Calculated properties

4H-SiC, defect pair of substitutional vanadium on the Si site and substitutional Ga on the Si site, at the h site of Si and the k site of Si, spin moment 0 μB in charge state 0 and 1 μB in charge state -1 | HSE06 + one-dimensional multiphonon theory (remark: other routes probably dominate; such values missed their lab check badly, and real capture can be far faster) | direct multiphonon capture cross-section at 150 K (hole capture at charge -1) 1.3e-19 cm² | direct multiphonon capture cross-section at 450 K (hole capture at charge -1) 1.3e-19 cm² | direct multiphonon capture coefficient at 300 K (hole capture at charge -1) 8.8e-13 cm³/s | activation energy of the capture cross-section near 300 K (hole capture at charge -1) 0.01 eV